Computed values

crystal  space group  case  functional  electron band mass [m0]
monoclinic hafnium trisulfide  P21/m  +1.5% axial strain in the [100] direction  DFT (LDA)  0.57
hexagonal lithium peroxide  P63/mmc  -3% (10-10) biaxial strain  DFT-PBEsol  0.97
CaSF6  C2/m  -  MS1  1.58
MgSc2SnN4  Pmm2  -  DFT-PBEsol  0.18